With r²SCAN, we obtain for 1H-CaAlSi a ρ_calc of 2.36 g/cm3, a cohesive energy (E_coh) of 3.89 eV atom⁻¹ and a D(EF) of 0.32 per eV per atom.
With GGA-PBE, we obtain for GaBO3 in C2/c a net magnetization of 0.0 μB per atom.
Calculations on PaGe2Si in P4/mmm with r²SCAN yield an E_form of -0.4 eV atom⁻¹.
With r²SCAN, we obtain for ScBO3 in R32 a ρ_calc of 3.38 g/cm3 and a cohesive energy (E_coh) of 6.95 eV atom⁻¹. Experimentally, ScBO3 (calcite type, R-3c) has a density of 3.45 g/cm³.
Calculations on LaTeI in Pnma (no spin) with r²SCAN+rVV10 yield a bulk elastic modulus of 42 GPa.
Calculations on CrSnOsO6 in P4_2nm with a test of r²SCAN+U's magnetic order (no splitting calculated) yield an average altermagnetic spin splitting (HSE06) of 0.000 eV.
With r²SCAN, we obtain for Lu2YO3F3 in P-3m1 a r2SCAN-calculated ε_inf of 3.28.
Calculations on KPdF3 in Fd-3m with r²SCAN yield a net magnetization of 0.0 μB per atom.
With a learned potential, on a structure that the potential relaxed and DFT didn't, we obtain for Cs5Co3O8 in P1 a V_MLIP (MLIP-relaxed geometry, not DFT-relaxed) of 20.45 Å³ per atom, an E_f (MLIP energy and geometry, not DFT-relaxed) of -1.348 eV atom⁻¹ and a MLP-predicted formation energy with respect to competing phases for a structure relaxed by the MLP only, without DFT of 91 meV/atom.
With r²SCAN+D4, we obtain for Bi2HgBr4 in C2/m a net magnetization of 0.0 μB per atom.
Calculations on Re6Ni7B6 in R-3m with r²SCAN yield an E_form of 0.0 eV atom⁻¹.
With HSE, we obtain for HgZnGeSe4 in I-4 a calculated VBM–CBM gap of 1.6 eV.
Calculations on LuScFe3Co in R3m with r²SCAN yield a ρ_calc of 8.25 g/cm3, a ΔE vs. competing phases of 2 meV/atom, a cohesive energy (E_coh) of 4.72 eV atom⁻¹ and a D(EF) of 0.29 per eV per atom.
Calculations on Li5Cr3O8 in P1 (gap: HSE06, wavelength: 589, thickness: 500) with an independent-particle absorption spectrum (r²SCAN+U, shifted to HSE06's gap) yield a calculated optical absorption edge minus bandgap of 0.00 eV, a polarization anisotropy of the absorption onset of 0.00 eV, a linear absorption coefficient at a wavelength of 589 nm of 24.33 per μm, a photovoltaic efficiency limit for an absorber thickness of 500 nm of 26.5 %, a 589 nm refractive index of 2.52 and a birefringence at 589 nm of 0.535.
With r²SCAN, we obtain for Cs2AgAs2O7 in Cm a calculated VBM–CBM gap of 0.9 eV.
With r²SCAN+rVV10, we obtain for AuGaO2 in I4_1/a a volume of 14 Å³ per atom.
Calculations on BaY2S4 in Pnma with HSE yield a net magnetization of 0.0 μB per atom.
Calculations on C3H6S4 in P1 with r²SCAN+D4 yield a calculated VBM–CBM gap of 2.5 eV.
With GGA-PBE, we obtain for Pt2Ge in Fm-3m a net magnetization of 0.0 μB per atom.
With r²SCAN+rVV10, we obtain for Bi4Pt3Se3 in P31m an E_form of -0.2 eV atom⁻¹.
With r²SCAN, we obtain for LiPbVO4 in Fdd2 a calculated direct band gap of 3.30 eV.
With r²SCAN, we obtain for NaMgNiH6 in F-43m a ρ_calc of 2.64 g/cm3, a ΔE vs. competing phases of 77 meV/atom, a cohesive energy (E_coh) of 2.55 eV atom⁻¹ and a D(EF) of 0.19 per eV per atom.
With r²SCAN+D4, we obtain for AgAuS in P2_1/m a net magnetization of 0.0 μB per atom.
With LAK, we obtain for Na2Be4SiP2 in I4/mmm a net magnetization of 0.0 μB per atom.